Calculated properties

Compound	Method	Remark	Breaking Cu-I bond distance at the TS [angstrom]	Al-I bond length in the transition state (forming bond) [angstrom]	Transition-state imaginary-mode wavenumber with immobile slab atoms, sign dropped [1/cm]	net charge on the adsorbate at the saddle point (Bader partitioning) [e]	ΔE$_{ZPE}$‡ for the forward reaction [eV]
the reaction AlCl3* + CuI* → AlCl3I* + Cu* on Al/Cu-terminated η2-CuAl(001) (axes b < c < a)	rev-vdW-DF2	the barrier may be too low, as DFT didn't follow the whole path	4.53	3.37	66	-1.85	-0.01